DFT results

- Si–N bond cleavage by HF together with H₃O⁺ in the silicon nitride cluster model Si(NHSiH₃)₂F-NHSiH₃ in aqueous solution, 3 further explicit waters, etchant at 1 mol/L, its parts already together, associative path: LC-ωPBE-D3(BJ)/SMD//B3LYP-D4 (remark: this method missed its lab check) free energy of intermediate 2 (an adduct) with respect to the isolated reactants at 25 °C -19.0 kJ/mol
- the aqueous cleavage of the Si-O bond of SiF3-OSiH3 (a cluster model of SiO2) by HF, 1 further explicit water, etchant at 1 mol/L, associative path: ωB97M-V/C-PCM//B3LYP-D4 (remark: this method missed its lab check; a structure keeps a stray imaginary mode) free energy of intermediate 2 (an adduct) with respect to the isolated reactants at 25 °C 27.0 kJ/mol